Simulation summary

- α-quartz SiO2(0001) with a geminal silanol density of 9.7 × 10^14 OH/cm², etch step (*O)2Si(OH)2 + HF(g) + HF(g) → (*O)SiF(OH)2 + *OH + HF(g) (HF breaking the Si-O back bond, with a second HF as the proton's relay), 1.44 nm² surface cell: RPBE//r²SCAN+rVV10 (remark: not checked against measurements; a better way to the gas may need less) E_des(product) 0.01 eV
- H-covered Si(001)-2×1, with its top layer of Ge, reaction H* + H* → H2(g) (recombinative desorption; both atoms leave one Ge atom) with both atoms from the first of two neighbouring top atoms that aren't dimerised (GeH-H and GeH-H), 2.36 nm² surface cell: RPBE//r²SCAN+rVV10 (remark: not checked against measurements; includes a rearrangement after desorption) energy required to desorb the gaseous product -0.49 eV
- pristine (101) facet of anatase TiO2, etch step *OH + *OH → *O + H2O(g) (H2O forming from OH and a neighbouring OH; once the site has reacted with 2 HCl), 1.16 nm² surface cell: rev-vdW-DF2//r²SCAN+rVV10 (remark: not checked against measurements) E_des(product) 0.61 eV
- otherwise clean Ge(001) 2×1 surface with one substitutional C atom dimerised with the first atom, reaction H* + H* → H2(g) (recombinative desorption) at neighbouring atoms of two dimers in one row (Ge-H and Ge-H), 2.56 nm² surface cell: rev-vdW-DF2//r²SCAN+rVV10 (remark: not checked against measurements; a structure isn't fully relaxed; includes a rearrangement after desorption; its electronic state is in doubt) energy required to desorb the gaseous product -0.53 eV
- a-HfO2 surface, no adsorbates, etch step *OH + *OH → *O + H2O(g) (H2O forming from OH and a neighbouring OH; once the site has reacted with 2 HBr), 1.19 nm² surface cell: ωB97M-V//r²SCAN+rVV10 (remark: not checked against measurements; one patch of a glass that a learned potential made) E_des(product) 1.15 eV
- hydroxylated α-Al2O3(0001), with 15.3 bridging OH per nm², reaction O-H* + Zr(NMe2)4 → O-Zr(NMe2)3* + HNMe2 (first ligand exchange), 1.37 nm² cell: RPBE//r²SCAN+rVV10 (remark: not checked against measurements; includes a rearrangement after desorption) energy required to desorb the gaseous product -1.36 eV
- β-Si3N4(0001) with 6.0 NH2 and 6.0 NH per nm², reaction N-Ti(NMe2)3* + NH3 → N-Ti(NH2)(NMe2)2* + HNMe2 (co-reactant's ligand exchange; following N-H* + Ti(NMe2)4 → N-Ti(NMe2)3* + HNMe2; the grafted Ti is bonded to one NH of the surface), 1.50 nm² cell: rev-vdW-DF2//r²SCAN+rVV10 (remark: not checked against measurements; includes a rearrangement after desorption) energy required to desorb the gaseous product -0.26 eV
- GaN(0001), with three Cl for every four top Ga atoms, etch step *GaCl + *N + HF(g) + HF(g) → *GaCl-F + *N-H + HF(g) (HF splitting its H-F bond over GaCl and N, with a second HF as the proton's relay), one N at the site coordinated before the step to Ga at 1.93, 1.94, 1.95 and 1.98 Å, 1.05 nm² simulation cell: RPBE//r²SCAN+rVV10 (remark: not checked against measurements; a better way to the gas may need less; other bonds change too; the polar slab has an unscreened field; the product isn't quite the equation's) E_des(product) -0.39 eV
- ZrF4 (β polymorph), (100) surface, ligand transfer F* + BCl3 → Cl* + BFCl2, which hands Cl to a top Zr atom (originally bonded to 6 F; already with 2 Cl in place of as many F), 1.54 nm² surface cell: r²SCAN+rVV10 (remark: not checked against measurements; includes a rearrangement after desorption; other bonds change too) E_des(product) -0.58 eV
- Si(111), with one H on each top Si atom, etch step (*Si)SiF3 + HCl(g) → *SiH + SiClF3(g) (HCl breaking the last Si-Si back bond; once the site has reacted with 2 HF), 1.15 nm² cell: ωB97M-V//r²SCAN+rVV10 (remark: not checked against measurements; a better way to the gas may need less; other bonds change too; the product probably lies well above its usual form) E_des(product) 0.28 eV
- Ti(0001) at a terrace loading of 5.1 Cl/nm², etch step *TiCl2 + *Cl → TiCl3(g) (the Ti is an adatom, and takes Cl from the terrace), 1.19 nm² surface cell: rev-vdW-DF2//r²SCAN+rVV10 (remark: not checked against measurements; its electronic state is in doubt; r2SCAN+rVV10's magnetism here may be an artefact; the open-shell product is less sure; the product is barely a minimum) E_des(product) 4.74 eV
- TiN(111), with a full layer of NH in the places of the next N, etch step *Ti + *NH2 + HF(g) → *Ti-F + NH3(g) (HF turning NH2 into NH3; once the site has reacted with 1 HF), 0.93 nm² surface cell: r²SCAN+rVV10 (remark: not checked against measurements; a better way to the gas may need less) E_des(product) 1.07 eV
- monoclinic ZrO2(-111) ALD starting surface with 4.5 bridging hydroxyls (OH) per nm², reaction O-H* + (O)2Zr(NMe2)2* → (O)3Zr(NMe2)* + HNMe2 (later ligand exchange; following O-H* + Zr(NMe2)4 → O-Zr(NMe2)3* + HNMe2 and then O-H* + O-Zr(NMe2)3* → (O)2Zr(NMe2)2* + HNMe2; the grafted Zr is bonded to four O of the surface), 1.33 nm² surface cell: RPBE//r²SCAN+rVV10 (remark: not checked against measurements; may be largely strain) energy required to desorb the gaseous product 0.91 eV
- Ge(100)-(2×1) surface with every surface dimer terminated by one Cl per atom, etch step (*Ge)GeCl3 + *Ge-Cl → *Ge-*Ge + GeCl4(g), where the two that stay were already bonded before the step (GeCl4 leaving, with a neighbour's Cl; once the site has reacted with 2 Cl2), 1.28 nm² surface cell: rev-vdW-DF2//r²SCAN+rVV10 (remark: r2SCAN+rVV10 missed its lab check on desorption; includes a rearrangement after desorption; includes the strain of a crowded layer) E_des(product) -0.24 eV
- otherwise H-covered GaN(0001), with one Sc atom in the nearest like top site that isn't bonded to the site, reaction NH3(g) + CH3* → NH2* + CH4(g) (exchange with a surface group; the molecule's H atom bonds to the surface group's C atom, and the rest of the molecule stays on the surface) at a surface Ga atom, H on three top atoms in four, a neighbouring Ga bears H, 1.05 nm² cell: ωB97M-V//r²SCAN+rVV10 (remark: not checked against measurements; includes a rearrangement after desorption; the surface rearranged as it relaxed) energy required to desorb the gaseous product -0.09 eV
- 4H-SiC(0001), with one OH on each top Si atom, reaction O-H* + Hf(NMe2)4 → O-Hf(NMe2)3* + HNMe2 (first ligand exchange), 0.98 nm² surface cell: RPBE//r²SCAN+rVV10 (remark: not checked against measurements; includes a rearrangement after desorption; on the hexagonally stacked one of this polytype's two terraces; other bonds change too) energy required to desorb the gaseous product -1.76 eV